Hf2CuGa [Fm-3m] | PET-MAD-S 1.6 (machine-learned potential) | compression modulus: 122 GPa
L21 NbNi2Sn | RPA@PBEsol (remark: doubtful: it includes the strain energy of another functional's geometry) | formation energy from the elements: -0.26 eV per atom
Mg3Ir2ZnSi2 [P3m1] | DFT (PBEsol) | C33: 174.3 GPa | C44: 70.16 GPa | Poisson's ratio (Voigt–Reuss–Hill average): 0.251 | polycrystalline longitudinal elastic wave velocity vl: 5.476 km s⁻¹ | aggregate shear-wave velocity VS: 3.155 km s⁻¹ | Debye temperature ΘD from the average sound velocity: 414.7 K
In2Ga2As3Sb [R3m] | r2SCAN meta-GGA | unit-cell parameter a: 4.250 Å | unit-cell edge length c: 41.70 Å | crystal density: 5.465 g/cm3 | mean distance to the closest neighbouring atom: 2.564 Å
Be2Cd2STe3 [P3m1] | AM05 (remark: doubtful: it includes the strain energy of another functional's geometry) | formation energy from the elements: -0.25 eV per atom
BNbSe [R-3m] | HSE06+D3(BJ) | N(E) within ~0.2 eV of EF: 0.171 states/eV per atom
NiSn2 [I4/mcm] | r2SCAN+rVV10 | mean atomic volume: 18.5 Å³/atom
LuInB2O6 [R-3] | DFT (PBEsol) | mean atomic volume: 10.9 Å³/atom
Ge2S3Te [P3m1] | TPSS (remark: doubtful: it includes the strain energy of another functional's geometry) | formation energy from the elements: -0.13 eV per atom
C2SiTi [P63mc], -4.5% biaxial strain in (10-10), no Poisson relaxation | HSE06 hybrid DFT | calculated smallest valence-to-conduction band gap at the same k-point: 1.563 eV
GaLi2Mg [Fm-3m] | DFT-LDA | mean atomic volume: 15.3 Å³/atom
Ge5N8Sn [F-43m], +1.6% biaxial strain in (001), no Poisson relaxation | r2SCAN meta-GGA | mean distance to the closest neighbouring atom: 1.977 Å | min. Sn–1NN distance: 2.042 Å | distance from Sn to its farthest first-shell neighbor: 2.042 Å
Pb3Se2Te [Imm2], fixed Hg3Se2Te cell | AM05 | calculated smallest valence-to-conduction band gap at the same k-point: 0.675 eV
MnGaSi [I4/mmm], +2% biaxial strain in the (001) plane, other dimensions held | DFT (PBEsol) | lowest optical-branch frequency at the BZ center (negative for an imaginary mode): 78.47 cm⁻¹
Ca2Bi2AlBO8 [Cm] | r2SCAN-L (remark: doubtful: it includes the strain energy of another functional's geometry) | energy of mixing ΔE_mix (reference states: CaBiBO4 and CaBiAlO4, both in space group C2/m): 14.77 meV atom⁻¹
Pt2S2Se4Sn [C2/m] | rVV10 | formation energy from the elements: -0.42 eV per atom
MgSn5 [P-62m], +0.75% [0001] uniaxial strain | PET-MAD-S 1.6 (machine-learned potential) | mean atomic volume: 26.1 Å³/atom
GaZn3Zr2 [Pmm2] | HSE06 hybrid DFT | lowest optical-branch frequency at the BZ center (negative for an imaginary mode): 99.78 cm⁻¹
GePV [P4/nmm], fixed TaGeP cell | DFT-LDA | N(E) within ~0.2 eV of EF: 0.396 states/eV per atom
Zr4GaC2P [P-6m2] | PET-OMAD-S (machine-learned potential) | C44: 109.5 GPa | Poisson's ratio (Voigt–Reuss–Hill average): 0.231 | polycrystalline longitudinal elastic wave velocity vl: 6.424 km s⁻¹ | aggregate shear-wave velocity VS: 3.802 km s⁻¹ | Debye temperature ΘD from the average sound velocity: 498.2 K
YSi [P21/m] | HSE06 hybrid DFT | N(E) within ~0.4 eV of EF: 0.422 states/eV per atom
Ta2GeB [P63/mmc] | HSE06 hybrid DFT | calculated energy band gap: 0.00 eV
InGa3P2Sb2 [P3m1], +1.5% biaxial strain in the (0001) plane | rMS-RPBEl | calculated energy band gap: 0.00 eV
Ge2N8PbSi3 [R-3m] | PET-OMat-S+D3(BJ) (machine-learned potential) | lowest optical-branch frequency at the BZ center (negative for an imaginary mode): 124.3 cm⁻¹ | mean κ_lat (T = 300 K): 16.20 W m⁻¹ K⁻¹ | κL perpendicular to c at room temperature: 13.65 W m⁻¹ K⁻¹ | c-axis lattice thermal conductivity at room temperature: 21.31 W m⁻¹ K⁻¹ | direction-averaged lattice contribution to the thermal conductivity at room temperature with every element isotopically pure: 16.59 W m⁻¹ K⁻¹